DFT results

## TiO₂ (P3₂21), (0001) in-plane biaxial strain of +1.6%, no out-of-plane cell relaxation
PET-OMAD-S (machine-learned potential) results
E_strain: 4.719 meV per atom
mean in-plane stress σ∥ (positive = tensile): 2.403 GPa

## Co₂Ag₂In₃Al₃ (Pm), (001) plane strained biaxially by -4.5%
vdW-DF-C09 results
remark: doubtful
E_strain: 30.22 meV per atom

## ordered Ta₁.₅Nb₀.₅O₅ (Pm), (001) plane strained biaxially by +1.6%
PET-MAD-S 1.6 (machine-learned potential) results
E_strain: 7.474 meV per atom
mean in-plane stress σ∥ (positive = tensile): 4.304 GPa

## HfZr₂TaN₄ (P3m1), (0001) plane strained biaxially by -1.5%
PET-OMAD-S (machine-learned potential) results
E_strain: 8.437 meV per atom
mean in-plane stress σ∥ (positive = tensile): -7.974 GPa

## HfZr₂TiSi₄ (Pm), uniaxial [001] strain of -2%
PET-OMat-S (machine-learned potential) results
E_strain: 5.724 meV per atom
applied uniaxial stress (σ > 0 for tension): -5.516 GPa

## zincblende AlP (F4̄3m), (110) plane strained biaxially by -1%
DFT (PBEsol) results
E_strain: 2.253 meV per atom
mean in-plane stress σ∥ (positive = tensile): -1.749 GPa

## EuSrAsI (R3m), +4.5% shear strain between [1-100] and [0001]
PET-OMat-S (machine-learned potential) results
E_strain: 3.985 meV per atom
τ_shear: 0.818 GPa

## GeScSbTe4 (I-4m2), +1.5% uniaxial strain along [001]
MACE-MPA-0 (machine-learned potential) results
E_strain: 1.547 meV per atom
applied uniaxial stress (σ > 0 for tension): 1.038 GPa

## Al₂NP (R3m), (0001) plane strained biaxially by -0.75%
CHGNet 0.3.0 (machine-learned potential) results
remark: doubtful: it relaxed to a cell whose proportions differ from the given one's by over 8%
E_strain: 0.196 meV per atom
mean in-plane stress σ∥ (positive = tensile): -0.543 GPa

## CrFeB8 (P2/m), +2.4% biaxial strain in the (001) plane
DFT (PBEsol) results
E_strain: 14.76 meV per atom
mean in-plane stress σ∥ (positive = tensile): 13.63 GPa

## ordered Mg₀.₅Zn₀.₅O (R3̄m), uniaxial [0001] strain of -3%
PBEsol+D3(BJ) results
E_strain: 7.463 meV per atom
applied uniaxial stress (σ > 0 for tension): -8.336 GPa

## Ba₂ZrPbO₆ (I4/m), (001) plane strained biaxially by -0.8%
MACE-MPA-0 (machine-learned potential) results
E_strain: 1.420 meV per atom
mean in-plane stress σ∥ (positive = tensile): -1.812 GPa

## ordered Zr₀.₂₅Ti₀.₇₅O₂ (C222), (100) in-plane biaxial strain of +2.4%, no out-of-plane cell relaxation
DFT (PBEsol) results
E_strain: 15.69 meV per atom
mean in-plane stress σ∥ (positive = tensile): 8.737 GPa

## SnGe (P3m1), +2% biaxial strain in the (0001) plane
PET-OMAD-S (machine-learned potential) results
E_strain: 6.674 meV per atom
mean in-plane stress σ∥ (positive = tensile): 1.852 GPa

## Ga₂Al₃As₄Sb (R3m), (101̄0) plane strained biaxially by +3.6%
PET-OMat-S (machine-learned potential) results
E_strain: 23.54 meV per atom
mean in-plane stress σ∥ (positive = tensile): 3.985 GPa

## Li₂TiWO₆ (R3), uniaxial [0001] strain of +1.2%
MACE-MPA-0 (machine-learned potential) results
E_strain: 0.801 meV per atom
applied uniaxial stress (σ > 0 for tension): 2.039 GPa